First-principles data

| Crystal | Space group | Method | Result |
|---|---|---|---|
| TiTc2Sb | Fm-3m | r²SCAN+rVV10 | E_form -0.43 eV atom⁻¹ |
| AlCa3N3(001) surface | P2_1/c | r²SCAN+rVV10 | surface formation energy 1.24 J/m^2 |
| Ba3Rh4Sn4 | I-43m | DFT (r2SCAN) | volume per atom 25.6 Å^3/atom |
| Ru5Ir7 | Cm | DFT (r2SCAN) | magnetic moment 0.00 μ_B/atom |
| MoHfN2 | P6_3/mmc | DFT (r2SCAN) | computed E_gap 0.00 eV |
| Nb3N2(131) surface | C2/m | DFT (r2SCAN) | surface formation energy 1.70 J/m^2 |
| SnTiZr2O8(110) surface | P2 | DFT (r2SCAN) | surface formation energy 1.42 J/m^2 |
| GaNi2Gd | Pmma | DFT (r2SCAN) | density 8.79 g/cm3; E_hull (compound itself excluded from the hull) -1 meV per atom; atomization energy per atom 4.57 eV atom⁻¹; total DOS at the Fermi energy 0.45 per eV per atom |